DFT results

Compound, Symmetry, System, Method, Remark, Result
2H-tungsten(IV) sulfide, -, chlorine-for-sulfur substitution (Cl(S)), G0W0 from r2SCAN + r2SCAN+rVV10 relaxation energies, a charge may not be stable; not converged with the cell's size; not checked against measurements, charge-state transition level (0/1−) referenced to the VBM 1.58 eV
"shorted BaTiO3-based FeCAP (P4mm phase, (001) orientation) with Pt(001) electrodes", -, "21 cation planes thick, ending in BaO, fcc Pt strained to fit the film, abrupt single-domain model, planes counted from the interface that the polarization points away from", r2SCAN+rVV10, not checked against measurements, out-of-plane polar displacement of cations relative to anions in cation layer 1 0.35 Å; out-of-plane polar displacement of cations relative to anions in cation layer 2 0.13 Å; out-of-plane polar displacement of cations relative to anions in cation layer 3 0.16 Å; out-of-plane polar displacement of cations relative to anions in cation layer 4 0.16 Å; out-of-plane polar displacement of cations relative to anions in cation layer 5 0.15 Å; out-of-plane polar displacement of cations relative to anions in cation layer 6 0.16 Å
isolated neutral Xe–Cs atom pair, -, "lowest state identified, spin-unrestricted SCF", scalar-relativistic MP2, unlike r2SCAN's, number of unpaired electrons (nα − nβ) at r = 1.6 Å 1
a-InGaZnO4 (cooling rate 270 K/ps), -, "O atom (bonded to 1 In, 1 Ga and 2 Zn at 1.86 to 2.31 Å), sample 8, generated by quenching, no defect introduced", r2SCAN meta-GGA, such values missed their lab check; a learned potential made the glass, nuclear quadrupole coupling constant C_Q of ¹⁷O -3.14 MHz; electric-field-gradient (EFG) asymmetry η 0.49
gas-phase dissociative electron attachment e⁻ + AlH(vinyl) → Al(vinyl) + H⁻, -, -, B2GP-PLYP-D3(BJ)//ωB97X-D3(BJ), not checked against measurements, minimum energy thermochemically required for the reaction at 0 K 1.43 eV
4H-carborundum, "P63mc, no. 186", "germanium-for-silicon substitution (Ge(Si)), 4H, hexagonal silicon site, neutral charge state", DFT (PBEsol), -, smallest eigenvalue of the on-site force-constant matrix of Ge 23.6 eV/Å²; on-site IFC of Ge (intermediate axis) 24.4 eV/Å²; Ge self-force constant along the stiffest principal axis 24.4 eV/Å²
SiFI* dissociation to SiF* + I* on the NiSi(111) surface exposing both Ni and Si, -, -, harmonic transition-state theory on r2SCAN+rVV10//rev-vdW-DF2, the same calculation in rev-vdW-DF2 missed its lab check on barriers; the saddle has no imaginary mode on a rigid slab; the surface itself rearranges; the saddle is mainly another motion than the bond's breaking, "common logarithm of the rate constant of the back reaction in s⁻¹ per site, at 300 °C and unit coverages 5.2"
Cl atom loss from gaseous InCl3(NH3) to form InCl2(NH3), -, -, r2SCAN-D4//ωB97X-D3(BJ), not checked against measurements, BDE at 0 K 3.93 eV
Al2Ti, "Cmmm, no. 65", "off-center substitutional Cl at the Al site, the 4j Al site, with the a axis shorter than b", LAK + defect scattering theory, not checked against measurements, "average residual resistivity per at.% over crystal directions, dilute limit 42.3 μΩ cm per at.%"
sphalerite-type Al0.67Sc0.33N with 2.08% Be occupancy of the cation sites and 2.08% O occupancy of the anion sites, -, "zero pressure, one Al31Sc16BeN47O SQS", DFT-LDA, not checked against measurements, E − Ewz 104.9 meV per formula unit
2-atom copper nucleus on the clean TiC(100) surface, -, without surface reaction, r2SCAN+rVV10, this method missed its lab check, energy of the heaped or upright form less the flat-lying form 1.21 eV
gallium-doped wurtzite Al0.75Sc0.25N (8.33% of cation sites), -, "(0001) thin film under +2% biaxial strain, one quasirandom Al32Sc12Ga4N48 supercell", r2SCAN+rVV10, -, "mean Born effective charge of N, ⊥ c -2.71 e; mean Z*∥(N), parallel to c -2.91 e"
"HfCp(NMe2)3 adsorbed on hydroxylated wurtzite ZnO(10-10), with 3.0 terminal OH, 3.0 bridging OH and 3.0 H2O per nm²", -, "coverage 0.75 per nm², reacted: HfC11H24N3 (with H from the surface, on O)", rev-vdW-DF2//r2SCAN+rVV10, not checked against measurements; other products may be lower, E_ads for reactive adsorption from the gas phase (negative if exothermic) -1.13 eV
"hydroxylated monoclinic HfO2(-111), with 2.3 terminal OH and 2.3 bridging OH per nm²", -, "surface Hf atom (bonded to 7 O, and to O of the adsorbate; 1.8 Å below the adsorbate-free surface's top heavy atom) beside adsorbed atomic O, coverage 0.76 per nm²", r2SCAN on r2SCAN+rVV10 geometries, -, "ground-state QTAIM charge of Hf 2.65 e; Hf Bader charge (core-hole state, incl. hole charge) 2.79 e"
platinum dialuminide (PtAl2), "Fm-3m, no. 225", "hydrogen trapped by the aluminum vacancy, H coordinated by 1 Pt and 1 Al, vacancy formation energy included, H referenced to H2 gas and removed Al to elemental Al", r2SCAN meta-GGA, not checked against measurements, energy of solution ΔE_sol (ZPE not included) 2.49 eV; solution energy E_sol including zero-point energy 2.51 eV
β-Si3N4, P63/m, "As on N's site, on the N site with 3 Si neighbours at a mean 1.73 Å, net spin 0 μB at charge +2 and 1 μB at charge +1", HSE06 hybrid DFT, one charge is never the lowest (negative U); such values missed their lab check, "Franck–Condon relaxation energy in charge state +2 after a vertical transition from charge state +1 1.26 eV; electron–phonon coupling strength (Huang–Rhys factor) in charge state +2, from the geometry of charge state +1 29; effective phonon energy at charge +2, +2/+1 configuration coordinate 39 meV; Franck–Condon relaxation energy in charge state +1 after a vertical transition from charge state +2 1.83 eV; electron–phonon coupling strength (Huang–Rhys factor) in charge state +1, from the geometry of charge state +2 71; effective phonon energy at charge +1, +2/+1 configuration coordinate 23 meV"
layered hexagonal (held flat) Al0.75Sc0.25N with compensating vacancies on 4.17% of the cation sites and compensating vacancies on 4.17% of the N sites, -, "zero pressure, one Al34Sc12N46 SQS", HSE06 on r2SCAN+rVV10 geometries, not checked against measurements, valence band offset relative to the wurtzite phase (anion-aligned) 0.31 eV; ΔEc relative to wurtzite (anion-aligned) -0.23 eV
disilicon dinitride oxide (Si2N2O), "Cmc21, no. 36", "aluminum–hydrogen defect pair (Al(Si)–H(i)), charge +1, spin 1/2, about C1 symmetry, nucleus: H with 1 N at 1.03 Å, part of the defect, 3.11 Å from the atom with the most spin", r2SCAN on HSE06 geometries, -, A_iso(¹H) -0.40 MHz; ¹H dipolar hyperfine coupling T (A∥ = a_iso + 2T) 1.38 MHz; Voronoi spin population of the atom 0.000 electrons
reaction Mo(PhMe)2(g) + 7 HCHO(g) → Mo(s) + 7 C2H2(g) + 7 CO(g) + 8 H2(g), -, -, optB88-vdW//rev-vdW-DF2, "this method missed its lab check, putting depositions too far uphill", "electronic energy change of the reaction, ΔE 18.54 eV; reaction free energy ΔG(T = 200 °C, pi = 1 bar for each gas) 6.72 eV; reaction free energy ΔG(T = 300 °C, pi = 1 bar for each gas) 4.68 eV; reaction free energy ΔG(T = 400 °C, pi = 1 bar for each gas) 2.62 eV"
V_O–2F complex near the interface of a-HfO2 on a-In2O3, -, distance from interface 1 into the amorphous HfO2: 2.0 Å, HSE06 hybrid DFT, one site in one model, "total spin magnetic moment (q = +1) 1 μB; Hirshfeld spin population of the most spin-polarized atom, O, charge state +1 0.72 μB"
gas-phase reaction Zn(SiMe3)Cl → ZnCl + SiMe3, -, -, PBE0-D3(BJ), -, ΔH_diss(298 K) of the bond 289.3 kJ mol⁻¹; ΔS_rxn at 298 K and 1 bar 164 J/(mol K)
F atom loss from gaseous CF3OCHF2 to form CF3OCHF, -, parent molecule: difluoromethyl trifluoromethyl ether, r2SCAN-D4//ωB97X-D3(BJ), not checked against measurements, BDE at 0 K 5.12 eV
"free-standing HfO2 slab (parent phase: tetragonal P42/nmc, orientation: (101), cation layers: 6)", -, "indexed on a 3.6 × 3.6 × 5.2 Å cell, bare, doped with 1 La for Hf and 1 F for O per 45 Å² cell, dopants in the second cation layer", one-shot HSE06 on r2SCAN+rVV10 orbitals and geometries, not checked against measurements; the doped film is only metastable; the k-mesh can miss a band edge, ionisation energy I for the face near the dopant sites 7.50 eV; ionisation energy of the far face 7.09 eV; EEA at the dopant-side face 2.50 eV; E_vac − E_CBM at the far surface 2.09 eV; computed bandgap (counting any surface states) 5.00 eV
gas-phase reaction ZnMe(NHMe) → ZnMe + NHMe, -, -, ωB97M(2)//PBE0-D3(BJ), not checked against measurements, ΔH_diss(298 K) of the bond 325.2 kJ mol⁻¹